Calculated properties

4H-SiC, indium substitutional on carbon, 4H polytype, hexagonal (h) C site, charge +1, 2 unpaired electrons / DFT-HSE06 (remark: its small supercell probably lowers the symmetry; from a small supercell, whose images affect the defect strongly) / on-site force constant of In (softest direction): 16.4 eV/Å² / on-site force constant of In (intermediate direction): 16.5 eV/Å² / on-site force constant of In (stiffest direction): 24.6 eV/Å²
GaP, arsenic substitutional on gallium, charge +2, no free-carrier scattering, 1e20 defects/cm³ / PBEsol (partly with r2SCAN force constants) + T-matrix and Boltzmann transport (remark: the same calculation in r2SCAN missed its lab check on dopants that give free carriers; the defect's scattering is probably a little low) / mean phonon-defect scattering rate from the force-constant change alone (0.5 THz): 0.0017 ns⁻¹ / mean phonon-defect scattering rate from the force-constant change alone (1 THz): 0.031 ns⁻¹ / mean phonon-defect scattering rate from the force-constant change alone (1.5 THz): 0.18 ns⁻¹ / mean phonon-defect scattering rate from the force-constant change alone (2 THz): 1.8 ns⁻¹ / mean phonon-defect scattering rate from the force-constant change alone (3 THz): 41 ns⁻¹
the reaction SiN(C(CH3)(NCH(CH3)2))(CH(CH3)2)* → iPr-amd* + Si* on Ni-terminated δ-Ni2Si(100) (axes b < a < c), iPr-amd: N,N'-diisopropylacetamidinate / rev-vdW-DF2 (remark: not checked against measurements; the surface itself rearranges) / reaction energy (each species adsorbed separately): 0.21 eV
Si-terminated C54 TiSi2(010) roughened by a half-monolayer strip of its own atoms between two straight steps, cut with its top layer 0.72 Å above the next (Ti) layer, steps about 12.8 Å apart, 122 Å² surface cell, with a the shortest axis and c the longest / r2SCAN + Boltzmann transport (remark: this method missed its lab check on pure metals; the bare face reconstructs in this cell) / diffuseness 1 - p of electron scattering (share of drift momentum lost, 0 if specular): 0.561 / added resistivity times thickness per surface of a thick film (averaged over current directions): 10.85 μΩ cm nm / added resistivity times thickness per surface of a thick film (current along [100], parallel to the steps): 5.88 μΩ cm nm / added resistivity times thickness per surface of a thick film (current along [001], across the steps): 16.09 μΩ cm nm
gaseous MoO2(OH)2, name: dihydroxodioxomolybdenum / CCSD(T)//ωB97X-D3(BJ) (remark: not checked against measurements) / vertical ionization energy: 11.57 eV / adiabatic ionization energy: 11.01 eV / vertical electron affinity: 0.06 eV / adiabatic electron affinity: 1.45 eV / anion vertical detachment energy: 2.38 eV
gaseous tetraethoxotitanium (Ti(OEt)4), Ti atom (bonded to 4 O), isolated molecule / RPBE ΔSCF on r2SCAN+rVV10 geometries (remark: its calibration, in a metal, may not carry over; less sure for a transition metal in a compound) / core-level Ti 2p3/2 binding energy (from the vacuum level, calibrated to one measured line): 462.16 eV
Ag-doped, O-deficient tetragonal ZrO2 (P42/nmc) with Ag on 6.25% of cation sites and compensating vacancies on 4.69% of O sites, stress-free, one quasi-random Zr30Ag2O61 cell / DFT-HSE06 (remark: the same calculation in r2SCAN+rVV10 missed its lab check; the tetragonal cell is distorted, and is tetragonal only on average; functionals disagree widely) / mean static permittivity (at fixed strain): 29.5 / lowest principal static permittivity (at fixed strain): 25.8 / middle principal static permittivity (at fixed strain): 29.9 / highest principal static permittivity (at fixed strain): 32.9
amorphous In-Ga-Zn oxide (In:Ga:Zn = 5:1:6), In atom (bonded to 6 O at 2.13 to 2.24 Å), defect-free, quenched sample 2 / HSE06 on r2SCAN geometries (remark: such values missed their lab check, which had only other elements; a learned potential made the glass) / quadrupole coupling C_Q of ¹¹⁵In: 84 MHz
bare W(110), pentakis(dimethylamido)tantalum adsorbed on a full inhibitor layer of bis(dimethylamino)dimethylsilane (bound by SiMe2(NMe2)2 → SiC4H12N* + C2H6N*; 1.3 per nm²), less one molecule per cell,, 1.48 nm² cell / transition-state theory on r2SCAN+rVV10 (remark: not checked against measurements; with estimated vibrations) / Arrhenius activation energy of molecular desorption (250 °C): 1.12 eV / log10 of the prefactor of molecular desorption in s⁻¹ (250 °C): 19.6 / log10 of the rate constant of molecular desorption in s⁻¹ (150 °C): 6.3 / log10 of the rate constant of molecular desorption in s⁻¹ (250 °C): 8.8 / log10 of the rate constant of molecular desorption in s⁻¹ (350 °C): 10.5
Mg substituting for Al at the Σ5 (310)[001] symmetric tilt grain boundary in RuAl with the CsCl structure, one solute atom per 0.84 nm² / DFT-PBEsol (remark: not checked against measurements) / Rice-Wang change in the work of separation per solute atom (negative if embrittling) (solute at its most stable site on either fracture surface): -0.36 eV
amorphous InGaZnO4 of low density (5.53 g/cm³), Zn atom (bonded to 4 O; 3.78 Å from the defect) at interstitial H (charge -1; as H on metal; nearest metals Zn at 1.7 Å, Zn at 1.7 Å, Ga at 3.3 Å, Zn at 3.5 Å and In at 3.7 Å) / DFT-r2SCAN (remark: such values missed their lab check; a learned potential made the glass; usually not the lowest form at this charge) / quadrupole coupling C_Q of ⁶⁷Zn: 28.9 MHz / field-gradient asymmetry η: 0.64
amorphous MoO3 with 4.1 OH per nm² (a model of molybdenum's native oxide), tetrakis(dimethylamido)hafnium adsorbed on a full inhibitor layer of aniline (bound by aniline + OH* → C6H6N* + H2O; 2.7 per nm²), less one molecule per cell,, 1.46 nm² cell / rev-vdW-DF2//r2SCAN+rVV10 (remark: not checked against measurements; one patch of a glass that a learned potential made) / molecular adsorption energy (negative if bound): -1.47 eV
gaseous Ni(EtCp)H, name: (ethylcyclopentadienyl)hydridonickel / r2SCAN-D4//ωB97X-D3(BJ) (remark: not checked against measurements; the double hybrid and the other functionals disagree) / vertical electron affinity: 0.97 eV / adiabatic electron affinity: 1.05 eV
isolated Hf atom on substrate-free 1H-WSe2 single layer with a through-thickness Se divacancy, one Se atom missing from each face at the same lateral site, where it lands / r2SCAN+rVV10 / Bader charge of Hf: 1.21 e / Hirshfeld moment of Hf: 0.00 μB / net spin moment: 0 μB / shortest Hf-W distance: 2.65 Å
amorphous phase of In-Ga-Zn-O with 5:1:3 cation stoichiometry, mean spectrum of 8 random O atoms, defect-free, quenched sample 3, 1 eV broadening, energy scale calibrated to ZnO's measured peak / LAK with a full core hole on r2SCAN geometries (remark: such values missed their lab check; a learned potential made the glass) / onset of the O K-edge absorption (where the cross-section reaches 0.25 Mb): 531.65 eV / centroid of the O K-edge absorption (over 528 to 548 eV): 538.54 eV / peak energy of the O K-edge absorption (the only peak): 533.6 eV
gaseous B(NH2)2, name: diamidoboron / CCSD(T)//ωB97X-D3(BJ) (remark: not checked against measurements) / vertical ionization energy: 7.80 eV / adiabatic ionization energy: 5.83 eV / adiabatic electron affinity: 0.16 eV / anion vertical detachment energy: 0.33 eV
L12 NbZn3 (space group Pm-3m), (110) top surface, current in that plane and perpendicular to [001], single crystal with fully diffuse surfaces / r2SCAN + a Boltzmann size-effect model (remark: not checked against measurements; its bulk resistivity comes from a calculation that missed its lab check) / square-wire resistivity at 295 K (5 nm wide): 33.5 μΩ cm / square-wire resistivity at 295 K (10 nm wide): 23.4 μΩ cm / square-wire resistivity at 295 K (20 nm wide): 17.7 μΩ cm
uncovered Cu(111) substrate, one impact of a neutral 50 eV Ar atom, incident along the normal, aimed at a point 0.1 Å from the middle of the widest gap between the top atoms, on a line that passes 1.36 Å from Cu at the top and 1.47 Å from Cu at the top, slab at 0 K, depths below the host's highest atom, negative above it / r2SCAN molecular dynamics (remark: one trajectory, not a mean) / gain in potential energy (at 0.8 fs): -0.03 eV / gain in potential energy (at 5 fs): 0.01 eV / gain in potential energy (at 9.2 fs): 0.38 eV / gain in potential energy (at 13.4 fs): 1.94 eV / gain in potential energy (at 17.8 fs): 7.65 eV / gain in potential energy (at 21.6 fs): 18.22 eV
gas-phase negative ion formation via e⁻ + GeOI2 → GeOI⁻ + I / B2GP-PLYP-D3(BJ)//ωB97X-D3(BJ) (remark: not checked against measurements) / thermochemical threshold energy at 0 K: -1.41 eV
Si dangling bond with two C back-bonds and one N back-bond near the nitridated SiO2/4H-SiC(11-20) interface, 0.6 Å into the 4H-SiC from interface 1, total charge 0, reaction: Si• + H2 → Si-H + H / DFT-r2SCAN (remark: one path at one site in one model; a doubtful saddle; no saddle lies above both ends; only H's modes are counted; the same calculation in HSE06 missed its lab check) / zero-point correction to the forward barrier (with hydrogen): -0.110 eV / zero-point correction to the forward barrier (with deuterium): -0.078 eV / zero-point correction to the reverse barrier (with hydrogen): 0.000 eV / zero-point correction to the reverse barrier (with deuterium): 0.000 eV / zero-point correction to the reaction energy (with hydrogen): -0.110 eV / zero-point correction to the reaction energy (with deuterium): -0.078 eV
Cl ligand loss on Al/Ir-terminated IrAl(110) (Al(CH3CH(CH2)CH3)Cl2* → Al(CH3CH(CH2)CH3)Cl* + Cl*) / optB88-vdW//rev-vdW-DF2 (remark: this method puts whole depositions too far uphill) / reaction energy (each species adsorbed separately): 0.15 eV
gaseous Si(SiMe3)F2, name: difluoro(trimethylsilyl)silicon / ωB97M-V//ωB97X-D3(BJ) / change in the cation's energy on relaxing from the neutral's geometry: -0.98 eV / change in the anion's energy on relaxing from the neutral's geometry: -0.61 eV
reaction CH3OH* → CH3* + OH* on Ru(0001) precovered with 1.3 (EtCp) per nm², 1.59 nm² cell / harmonic transition-state theory on RPBE//rev-vdW-DF2 (remark: only an estimate, as no saddle converged) / log10 of the forward rate constant in s⁻¹ (200 °C): -3.7 / log10 of the forward rate constant in s⁻¹ (300 °C): -0.8 / log10 of the forward rate constant in s⁻¹ (400 °C): 1.2 / log10 of the backward rate constant in s⁻¹ (300 °C, per site at unit coverages): -4.7 / log10 of the reaction probability per collision from the gas (300 °C, if the layer doesn't block it): -17.0
pair of neutral He and Mn atoms in vacuum, lowest electronic state found, spin-unrestricted / scalar-relativistic r2SCAN / expectation value of S² (2 Å apart): 8.78 / expectation value of S² (2.2 Å apart): 8.78 / expectation value of S² (2.4 Å apart): 8.78 / expectation value of S² (2.6 Å apart): 8.78 / expectation value of S² (2.8 Å apart): 8.78 / expectation value of S² (3 Å apart): 8.78